DFT results

1. orthorhombic VMoB2 (001) in Amm2: r2SCAN+rVV10 E_surf 3.91 J/m²
2. rhombohedral Sc2Se2S in R-3m: rev-vdW-DF2 average volume per atom 22.6 Å³/atom
3. orthorhombic Ni3GeS in Pmc2_1: r2SCAN average volume per atom 13.5 Å³/atom
4. TiWRe in Cmcm: r2SCAN+rVV10 E_form -0.36 eV/atom
5. orthorhombic yttrium monosilicide in Pnma: r2SCAN E_form -0.90 eV/atom; vs observed: YSi (Cmcm): formation enthalpy = -135 kJ/mol (298 K)
6. monoclinic SiPN3 in P2_1, neutral Vac_N, N-rich: r2SCAN formation enthalpy 3.66 eV
7. ThCr2Si2-type PuCo2Si2: r2SCAN magnetic moment 0.00 Bohr magnetons per atom
8. tetragonal AgCuCdSnSe4 (211) in I-4: r2SCAN+rVV10 E_surf 0.58 J/m²